Ru(0001) with adsorbed CH3CHC(O)CHC / rev-vdW-DF2 / net QTAIM charge on the adsorbate: -1.03 e / ΔΦ upon adsorption (1 adsorbate per 1.02 nm²): -0.46 eV / highest harmonic wavenumber of the adsorbate: 3047 cm^-1